Computed values

We ran CCSD(T)//ωB97X-D3(BJ) on the gas-phase reaction Ti(allyl)Cl3 + e⁻ → TiCl3⁻ + allyl cation + e⁻ (remark: not checked against measurements; some of this molecule's thresholds have a large triples correction) and found that its thermochemical onset at 0 K is 8.16 eV. When the gas-phase ion-pair formation e⁻ + MnCp(CO)2(PH3) → MnCp(CO)2⁻ + PH3⁺ + e⁻ is calculated with B2GP-PLYP-D3(BJ)//ωB97X-D3(BJ) (remark: not checked against measurements; the double hybrid and the other functionals disagree; spin-contaminated), the thermochemical onset at 0 K is 11.50 eV.